First-principles data

[DFT-HSE06] Ba₂PrSbO₆ (Fm3̄m), electrons: Seebeck coefficient at 900 K and a carrier concentration of 1e+18 cm⁻³ = -548 uV/K, Seebeck coefficient at 900 K and a carrier concentration of 1e+19 cm⁻³ = -354 uV/K, Seebeck coefficient at 900 K and a carrier concentration of 1e+20 cm⁻³ = -197 uV/K, Seebeck coefficient at 900 K and a carrier concentration of 1e+21 cm⁻³ = -114 uV/K
[HSE06 + spin-orbit coupling] Ba₂HfTe₂S₂ (I4/mmm), electrons: Seebeck coefficient at 900 K and a carrier concentration of 1e+18 cm⁻³ = -219 uV/K, Seebeck coefficient at 900 K and a carrier concentration of 1e+19 cm⁻³ = -325 uV/K, Seebeck coefficient at 900 K and a carrier concentration of 1e+20 cm⁻³ = -147 uV/K
[HSE06 + spin-orbit coupling] ilmenite-type sodium metabismuthate, electrons: Seebeck coefficient at 900 K and a carrier concentration of 1e+18 cm⁻³ = -521 uV/K, Seebeck coefficient at 900 K and a carrier concentration of 1e+19 cm⁻³ = -325 uV/K, Seebeck coefficient at 900 K and a carrier concentration of 1e+20 cm⁻³ = -147 uV/K
[r2SCAN + spin-orbit coupling] delafossite silver indium oxide, electrons (remark: The undoped crystal's own electrons and holes change the coefficient by 10 μV/K or more up to 10¹⁹ per cm³ at 900 K, and the second set's often at heavier doping and lower temperature too. Those values hang on the gap, and on giving electrons and holes the same relaxation time. r2SCAN usually makes a gap too narrow. HSE06 gives these bands a gap of 1.61 eV): Seebeck coefficient at 900 K and a carrier concentration of 1e+18 cm⁻³ = -248 uV/K, Seebeck coefficient at 900 K and a carrier concentration of 1e+19 cm⁻³ = -283 uV/K, Seebeck coefficient at 900 K and a carrier concentration of 1e+20 cm⁻³ = -126 uV/K
[HSE06 + spin-orbit coupling] inverse spinel magnesium gallium oxide (P4₁22), electrons: Seebeck coefficient at 900 K and a carrier concentration of 1e+18 cm⁻³ = -484 uV/K, Seebeck coefficient at 900 K and a carrier concentration of 1e+19 cm⁻³ = -289 uV/K, Seebeck coefficient at 900 K and a carrier concentration of 1e+20 cm⁻³ = -119 uV/K
[HSE06 + spin-orbit coupling] Ca4YO(BO3)3 (Cm), holes: Seebeck coefficient at 900 K and a carrier concentration of 1e+18 cm⁻³ = 782 uV/K, Seebeck coefficient at 900 K and a carrier concentration of 1e+19 cm⁻³ = 583 uV/K, Seebeck coefficient at 900 K and a carrier concentration of 1e+20 cm⁻³ = 385 uV/K, Seebeck coefficient at 900 K and a carrier concentration of 1e+21 cm⁻³ = 187 uV/K
[HSE06 + spin-orbit coupling] BaSi4O9 (P321), holes: Seebeck coefficient at 900 K and a carrier concentration of 1e+18 cm⁻³ = 771 uV/K, Seebeck coefficient at 900 K and a carrier concentration of 1e+19 cm⁻³ = 572 uV/K, Seebeck coefficient at 900 K and a carrier concentration of 1e+20 cm⁻³ = 374 uV/K, Seebeck coefficient at 900 K and a carrier concentration of 1e+21 cm⁻³ = 179 uV/K
[r2SCAN + spin-orbit coupling] Cu2BeSiTe4 (I-42m), electrons (remark: The undoped crystal's own electrons and holes change the coefficient by 10 μV/K or more up to 10¹⁸ per cm³ at 300 K, up to 10¹⁹ at 600 K and up to 10²⁰ at 900 K, and the second set's often at heavier doping and lower temperature too. Those values hang on the gap, and on giving electrons and holes the same relaxation time. r2SCAN usually makes a gap too narrow. HSE06 gives these bands a gap of 0.64 eV): Seebeck coefficient at 900 K and a carrier concentration of 1e+18 cm⁻³ = -30 uV/K, Seebeck coefficient at 900 K and a carrier concentration of 1e+19 cm⁻³ = -96 uV/K, Seebeck coefficient at 900 K and a carrier concentration of 1e+20 cm⁻³ = -195 uV/K, Seebeck coefficient at 900 K and a carrier concentration of 1e+21 cm⁻³ = -118 uV/K
[HSE06 + spin-orbit coupling] CdBr2 (P63mc), holes: Seebeck coefficient at 900 K and a carrier concentration of 1e+18 cm⁻³ = 826 uV/K, Seebeck coefficient at 900 K and a carrier concentration of 1e+19 cm⁻³ = 628 uV/K, Seebeck coefficient at 900 K and a carrier concentration of 1e+20 cm⁻³ = 430 uV/K, Seebeck coefficient at 900 K and a carrier concentration of 1e+21 cm⁻³ = 237 uV/K
[HSE06 + spin-orbit coupling] MgP₂O₆ (magnesium metaphosphate) (C2/c), holes: Seebeck coefficient at 900 K and a carrier concentration of 1e+18 cm⁻³ = 787 uV/K, Seebeck coefficient at 900 K and a carrier concentration of 1e+19 cm⁻³ = 588 uV/K, Seebeck coefficient at 900 K and a carrier concentration of 1e+20 cm⁻³ = 390 uV/K, Seebeck coefficient at 900 K and a carrier concentration of 1e+21 cm⁻³ = 189 uV/K
[r2SCAN + spin-orbit coupling] BaSrF4 (I41/amd), electrons: Seebeck coefficient at 900 K and a carrier concentration of 1e+18 cm⁻³ = -554 uV/K, Seebeck coefficient at 900 K and a carrier concentration of 1e+19 cm⁻³ = -358 uV/K, Seebeck coefficient at 900 K and a carrier concentration of 1e+20 cm⁻³ = -174 uV/K, Seebeck coefficient at 900 K and a carrier concentration of 1e+21 cm⁻³ = -70 uV/K
[HSE06 + spin-orbit coupling] MgGeF₆ (magnesium hexafluorogermanate) (R3̄), electrons: Seebeck coefficient at 900 K and a carrier concentration of 1e+18 cm⁻³ = -577 uV/K, Seebeck coefficient at 900 K and a carrier concentration of 1e+19 cm⁻³ = -380 uV/K, Seebeck coefficient at 900 K and a carrier concentration of 1e+20 cm⁻³ = -192 uV/K